Simulation summary

compound, symmetry, case, method, remark, result
"SiH3CH3* → SiH2CH3* + H* on I-precovered, Si-terminated tetragonal MoSi2(112) (5.6 I/nm²)", -, 1.24 nm² cell, r2SCAN+rVV10//rev-vdW-DF2, "not checked against measurements; the surface itself rearranges; the layer rearranges into a higher form than its reference, and a lower one may exist; the search may have missed a lower arrangement of the layer", "surface reaction energy ΔE, each adsorbate in its own cell -0.04 eV"
cubic TaN, #225, "suspended (110)-oriented film, 1.87 nm in thickness,, 12 atomic layers, 300 K, current along [1-10], by projection on atomic spheres", r2SCAN, "magnetic here, unlike the bulk, perhaps spuriously", fraction of the ballistic conductance carried by layer 1 from the top (Ta/N) 11.4 %; fraction of the ballistic conductance carried by layer 2 from the top (Ta/N) 7.0 %; fraction of the ballistic conductance carried by layer 3 from the top (Ta/N) 7.2 %; fraction of the ballistic conductance carried by layer 4 from the top (Ta/N) 8.3 %; fraction of the ballistic conductance carried by layer 5 from the top (Ta/N) 8.0 %; fraction of the ballistic conductance carried by layer 6 from the top (Ta/N) 8.0 %
bilayer of a-Al2O3 on top of a-InGa3Zn2O8, -, "O vacancy (charge 0; 6.5 Å into the amorphous InGa3Zn2O8 from the interface; nearest its centre are Zn at 1.5 Å, Ga at 1.6 Å and O at 2.3 Å) in a stack", PBEsol on HSE06 geometries, atoms' shifts narrowly missed their lab check; one small model of the interface, "initial-state O 1s core-electron binding energy shift (ΔCEBE) induced by the defect on one atom lying 3.3 Å from its centre, the lower in value of 2 classes at that radius -0.12 eV; initial-state O 1s BE shift due to the defect for the atom with the higher of 2 distinct values 3.3 Å from its center 0.15 eV; initial-state O 1s core-electron binding energy shift (ΔCEBE) induced by the defect on one atom lying 3.4 Å from its centre, the lower in value of 2 classes at that radius -0.20 eV; initial-state O 1s BE shift due to the defect for the atom with the higher of 2 distinct values 3.4 Å from its center -0.12 eV"
amorphous GeSe2, -, "reaction Ge-Se + HCl → Ge-Cl + H-Se of one molecule with one Ge-Se bond, at one 2.44 Å bond picked for a low transition state, with the attacked Ge bonded to 2 Se, and the leaving Se to 2 Ge at an angle of 94° to the bond", r2SCAN+rVV10, a learned potential made the glass; the attacked bond doesn't fully break, "zero-point energy (ZPE) contribution to the transition state energy, referenced to the isolated molecule and the empty glass -0.04 eV; zero-point energy correction to the reaction energy (relative to the free gas and the empty glass) 0.04 eV"
monoclinic Ga2O3, -, "(Si_Ga + Mg_Ga) complex, in its lowest form at each charge", DD-r2SCAN, not checked against measurements, "relaxation volume ΔV_rel of the 0 charge state -1.7 Å3; rate of change of formation energy with (001) in-plane biaxial tensile strain at charge 0 10 meV/%; strain coefficient of the formation energy for uniaxial stress along [100], tension positive, charge state q = 0 -9 meV/%"
amorphous Al2O3 on amorphous InGaZn4O7, -, O atom (bonded to 3 Zn at 1.97 to 2.10 Å and 1 In at 2.10 Å; 2.9 Å from the defect's centre; 2.9 Å into the amorphous InGaZn4O7 from the interface) at an O vacancy with added N (charge -1; 2.1 Å into the amorphous InGaZn4O7 from the interface) in a stack, HSE06, one small model of the interface, "oxygen partial atomic charge (IAO scheme, ground state) -1.24 e"
L12 ScIr3, -, -, PBEsol + Boltzmann transport, the same calculation in r2SCAN missed its lab check, intrinsic (phonon-limited) resistivity ρ at 295 K 18.4 micro-ohm cm; intrinsic (phonon-limited) resistivity ρ at 373 K 23.2 micro-ohm cm
rhombohedral Pb2ZrTiO6, #160, "point defect Au_Ti, with the pure elements as reservoirs", r2SCAN with HSE06 band edges, not checked against measurements, defect formation energy with EF halfway between the VBM and CBM 10.04 eV; favoured charge state with the Fermi energy at the middle of the band gap -3 e
NbSi2, P6222, interstitial Mg, r2SCAN, not checked against measurements; it pushes an atom of Si off its site, solution energy of Mg relative to bulk Mg 4.41 eV
a-In–Ga–Zn–O with cation ratio In:Ga:Zn = 2:3:1, -, "In atom (neighbours O at 2.13, 2.16, 2.18, 2.19, 2.26 and 2.26 Å; nearest metal Zn at 2.86 Å; 2.67 Å from the defect) at interstitial H (charge +1; as a hydroxyl; nearest metals Ga at 2.6 Å, Zn at 2.6 Å, In at 2.7 Å, In at 2.7 Å and In at 2.7 Å)", r2SCAN, "not checked against measurements; a learned potential made the glass; the structure isn't a minimum in HSE06; includes a lasting rearrangement of the glass; without the cell's charged background, about 0.2 eV higher per unit of positive charge; with the core hole its sign may differ", initial-state In 1s core-level binding energy shift relative to the In average in the defect-free film 0.04 eV; initial-state chemical shift of the In 1s XPS binding energy from the same atom's defect-free value -0.63 eV
zinc-blende SiGe, -, "point defect Se_Si, an ordered alloy, charge +1, spin 1/2, about Td symmetry, nucleus: Ge with 4 Si at 2.40 Å, 3.78 Å from the atom with the most spin, mean of 12 alike", HSE06, the isotropic part lacks core polarization, ⁷³Ge Fermi contact hyperfine interaction -6.94 MHz; ⁷³Ge dipolar hyperfine constant T (A∥ = a_iso + 2T) -0.30 MHz
a-InZnO (In:Zn = 1:1), -, O atom (of those within 4 Å) whose 1s level changes most at an O vacancy (charge 0), r2SCAN with half a core hole, such values missed their lab check; a learned potential made the glass; some sites may ionize in a larger cell; some sites aren't minima in HSE06; some sites include a lasting rearrangement of the glass, "O K-edge XAS centroid (528–548 eV, 1 eV broadening, calibrated to the measured ZnO peak), averaged over the 3 sites bonded to 3 In and 1 Zn 538.54 eV; O K-edge XAS centroid (528–548 eV, 1 eV broadening, calibrated to the measured ZnO peak), averaged over the 7 sites bonded to 1 In and 3 Zn 538.64 eV; avg. O K-edge XAS ΔE_onset (25 sites, ref. same atom without defect) -0.30 eV; shift of the O K-edge absorption threshold with respect to the same atom in the absence of the defect, minimum across 25 sites -0.75 eV; edge-onset shift ΔE in the O K-edge absorption spectrum versus the same atom in the defect-free host, highest of 25 sites 0.33 eV; standard deviation (1σ) of the O K-edge absorption onset shift over 25 sites 0.27 eV"
orthorhombic PbZrO3, -, "point defect S_O, on the 4f site with 2 Zr neighbours at a mean 2.05 Å, with the pure elements as reservoirs", rev-vdW-DF2 with HSE06 band edges, a lower state may be missing; not checked against measurements, defect formation energy with EF halfway between the VBM and CBM 3.18 eV; favoured charge state with the Fermi energy at the middle of the band gap 0.00 e
CaMgSi2O6 in non-crystalline form, -, "reaction Ca-O + HF → Ca-F + H-O of one molecule with one Ca-O bond, at one 2.29 Å bond picked for a low transition state, with the attacked Ca bonded to 7 O, and the leaving O to 1 Si, 1 Mg and 1 Ca at angles of 93° and 143° to the bond, before the molecule comes", r2SCAN+rVV10, a learned potential made the glass, Bader effective charge of the Ca being attacked 1.62 e; leaving O Bader charge -1.60 e
α-cristobalite SiO2(101) with 2.4 OSiMe3 and 2.4 OH per nm², -, "surface O atom (bonded to H and Si, and to Si of the adsorbate; 3.3 Å below the adsorbate-free surface's top heavy atom) beside intact adsorbed SiCl2, coverage 0.61 per nm²", HSE06 ΔSCF on r2SCAN+rVV10 geometries, "its lab check passed, but had no case like this; one of several forms of this termination; at best metastable, as a reacted form is lower", "O 1s core ionization energy (relative to the vacuum level of the surface with no adsorbate, calibrated using one experimental peak) 538.90 eV; O 1s CLS relative to the substrate component 1.67 eV"
gaseous C4ClF10Sb (SMILES FC(F)(F)[C](F)(F)[Sb]([Cl])[C](F)(F)C(F)(F)F), -, "from the crystal with space group P21/c, 4 formula units per primitive cell", rev-vdW-DF2, "the crystal's bond lengths may be wrong, to judge by measurements", magnitude of the molecular dipole 2.34 D; lowest harmonic vibrational wavenumber 20 cm^-1; Sb-Cl bond length (avg.) 2.351 Å; Sb-C bond length (avg.) 2.281 Å
Zn(C2H5)F(ads) → Zn(C2H5)(ads) + F(ads) on the Pt(111) surface, -, -, harmonic transition-state theory on optB88-vdW//rev-vdW-DF2, the same calculation in rev-vdW-DF2 missed its lab check on barriers, "base-10 logarithm of the forward reaction rate constant in s⁻¹ at 200 °C 8.7; base-10 logarithm of the forward reaction rate constant in s⁻¹ at 300 °C 9.4; base-10 logarithm of the forward reaction rate constant in s⁻¹ at 400 °C 9.9; log10 kb (s⁻¹ per site, unit coverages) at 300 °C 12.3; log₁₀ of the surface reaction probability per collision from the gas phase at 300 °C 0.0"
InAlP2, P-4m2, "interstitial W, in the growth that favours it most, with chemical potentials relative to the elements of -0.09 eV for W", r2SCAN with HSE06 band edges, a lower state may be missing; the defect may not keep this charge in a larger cell; an unsure finite-size correction; not checked against measurements, ΔEf(q = +5) with the Fermi energy at the VBM 3.13 eV
4H-SiC, -, "(F_i + Si_C) complex, 4H polytype, charge 0, spin 1/2, on the hexagonal site of C, about Cs symmetry, nucleus: Si with 3 C at 1.84 to 1.86 Å and 1 Si at 2.24 Å, 2.24 Å from the atom with the most spin", HSE06, this charge is never the stable one; the isotropic part lacks core polarization, ²⁹Si a_iso -96.6 MHz; anisotropic part b of the silicon-29 hyperfine interaction (where A∥ = a + 2b) -37.7 MHz
HfO2, Pca21, "Sr on Hf's site next to Ta on Hf's site, charge 0, spin 1/2, about C1 symmetry", r2SCAN on HSE06 geometries, this charge is never the stable one; the electron may be partly the host's own, net spin magnetization summed over all Hf sites -0.02 electrons; net spin magnetization summed over all O sites 1.00 electrons; net spin magnetization summed over all Sr sites 0.02 electrons; net spin magnetization summed over all Ta sites 0.00 electrons
Co solute at the Σ9 (221)[1-10] STGB in fcc Ir, -, "substituting for Ir, 2.25 solute atoms per nm²", LDA + Landauer transport, the same calculation in r2SCAN missed its lab check on pure metals' clean boundaries; the functionals differ widely on the added resistance; what a magnetic solute adds depends strongly on the functional; may not be converged, ΔγGB (specific resistance change from the clean GB) 0.057 fΩ m²; ASR (area-specific resistance) 0.662 fΩ m²; mean electron reflectivity 56.8 %; area-normalized Landauer conductance 0.8581 ×10¹⁵ S/m²
"La-doped layered hexagonal ZnO with charge-compensating cation vacancies (La on 12.5%, vacancies on 6.25% of cation sites), layers held flat", -, "stress-free, one quasi-random Zn39La6O48 cell", r2SCAN+rVV10, the same calculation in HSE06 missed its lab check, theoretical band gap (counting any defect levels) 1.64 eV
"O atom transfer from adsorbed MoO2Br2 to the Si-terminated Mo5Si3(110) surface, leaving MoOBr2*", -, -, optB88-vdW//rev-vdW-DF2, the same calculation in rev-vdW-DF2 missed its lab check; it probably has a faster way to split, reaction barrier measured from the adsorbed reactant 0.39 eV; transition-state energy relative to the gas-phase reactant -2.45 eV
the aqueous oxidation of the Si-Si bond of SiH2(SiH3)-SiH3 (a cluster model of silicon) by HO2⁻, -, "6 further explicit waters, etchant at 1 mol/L, multistep oxidation", r2SCAN-D4/SMD//B3LYP-D4, this method missed its lab check; the change with temperature is unreliable, "log10 k (Eyring, per bond, k in s⁻¹, 80 °C, 1 M etchant) 6.3"
β-Si3N4(0001) with F and NH coverages of 6.0 and 6.0 nm⁻², -, "etch step (*N)2SiF2 + COF2(g) → (*N)SiF3 + *N(COF) (COF2 breaking the Si-N back bond; once the site has reacted with 1 HF; the site also has a dative bond to *NH2), 1.50 nm² cell", transition-state theory on r2SCAN+rVV10, this method missed its lab check on barriers, log10 of the forward rate per vacant site (s⁻¹) from the gas at a reactant partial pressure of 1 Torr and 25 °C -17.6; log10 of the forward rate per vacant site (s⁻¹) from the gas at a reactant partial pressure of 1 Torr and 250 °C -10.1; log10 of the forward rate per vacant site (s⁻¹) from the gas at a reactant partial pressure of 1 Torr and 600 °C -5.9; common logarithm of the rate coefficient in s⁻¹ for crossing the barrier from the adsorbed state at 25 °C -11.4; common logarithm of the rate coefficient in s⁻¹ for crossing the barrier from the adsorbed state at 250 °C -2.1; common logarithm of the rate coefficient in s⁻¹ for crossing the barrier from the adsorbed state at 600 °C 2.8
gas-phase reaction Ru(C2H5)Cp(CO)2 + Si(O)(OSiH3)2 → Ru(OSi(OSiH3)2(CH2CH3))Cp(CO)2, -, "second reactant: a molecular model of a silanone, which is an Si=O; surface modeled: silica", ωB97X-D3(BJ), -, Hirshfeld charge of the ruthenium atom in the product 0.41 e; reaction-centre Si charge in the product by Hirshfeld partitioning 0.47 e
"bare, unpassivated (-111) surface of the monoclinic polymorph of ZrO2", -, "surface O atom (bonded to 2 Zr, and to Si of the adsorbate; level with the adsorbate-free surface's top heavy atom) beside intact adsorbed trisilylamine, coverage 0.75 per nm²", HSE06 ΔSCF on r2SCAN+rVV10 geometries, "its lab check passed, but had no case like this; at best metastable, as a reacted form is lower", "O 1s core ionization energy (relative to the vacuum level of the surface with no adsorbate, calibrated using one experimental peak) 535.13 eV; O 1s CLS relative to the substrate component -0.05 eV"
amorphous InGaZnO4 cooled from the melt at 270 K/ps, -, "O atom (of a hydroxyl; neighbours Ga at 2.06 Å (which has 5 O), Zn at 2.14 Å (5 O), In at 2.17 Å (6 O); H at 0.964 Å; 0.96 Å from the defect) at interstitial H (charge +1; as a hydroxyl; nearest metals Ga at 2.3 Å, In at 2.5 Å, Ga at 2.5 Å, Zn at 2.6 Å and Ga at 2.7 Å), 1 eV broadening, energy scale calibrated to ZnO's measured peak", r2SCAN with a full core hole, such values missed their lab check; a learned potential made the glass, X-ray absorption onset E_onset at the O K edge (0.25 Mb criterion) 533.60 eV; centroid energy of the O K-edge absorption spectrum between 528 and 548 eV 539.63 eV; energy of the 1st of 3 peaks in the oxygen K-edge X-ray absorption spectrum 535.5 eV; energy of the 2nd of 3 maxima in the oxygen K-edge X-ray absorption spectrum 541.2 eV; energy of the 3rd of 3 peaks in the O K-edge XAS spectrum 544.7 eV
MgAl2O4 spinel, Fd-3m, interstitial K, HSE06 + a hydrogenic model with r2SCAN's band mass, a lower state may be missing; the host's gap may be too narrow; this method missed its lab check, (0/+) charge transition level above the VBM 7.10 eV; (0/+) charge transition level below the CBM 0.08 eV
dissociation of adsorbed Si2H6 to adsorbed SiH3SiH2 and H on Rh(211) with 1.7 preadsorbed acetylacetonate ligands per nm², -, "1.78 nm² cell, acac: acetylacetonate", RPBE//rev-vdW-DF2, "only an estimate, as no saddle converged", reverse activation barrier from the separately adsorbed products 3.79 eV; transition-state energy relative to the gas-phase reactant 2.40 eV
an extra Hf atom in amorphous Si3N4, -, "charge +4, Fermi level at mid-gap, mean over cells' lowest sites", DD-PBE0 on r2SCAN geometries, not checked against measurements; a learned potential made the glass; the guest binds to a flaw of the glass in some cells, solution energy with a gas-phase Hf atom as reference -4.35 eV
a-InZnO (In:Zn = 5:1), -, "O atom (bonded to 4 In at 2.08 to 2.29 Å), defect-free, quenched sample 7", r2SCAN, such values missed their lab check; a learned potential made the glass, ¹⁷O C_Q 1.97 MHz; electric-field-gradient (EFG) asymmetry η 0.53